compound  space group  case  method  remark  energy relative to the Cm ordering with 33% unlike pairs [meV atom⁻¹]
ordered HfSe1.25Te0.75  Cm, monoclinic  ordered, space group Cm, 50% unlike pairs  DFT-r2SCAN  doubtful: it includes the strain energy of another functional's geometry  -2.067
ordered SnS1.25Se0.75  Cm, monoclinic  ordered, space group Cm, 54% unlike pairs  PBE+D3  doubtful: it includes the strain energy of another functional's geometry  -4.310